Simulation summary

Compound & Space group & System & Theory & Calculated energy band gap [eV] \\
\hline
cubic perovskite BaFeO$_{3}$ & - & - & r2SCAN & 0.00 \\
Fr$_{2}$SiS$_{3}$ & C2/m, #12 & - & r2SCANh & 3.99 \\
NiAs-type VP & P63/mmc & no spin & r2SCAN & 0.00 \\
CaAgSeF & P4/nmm, #129 & - & HSE06 & 2.05 \\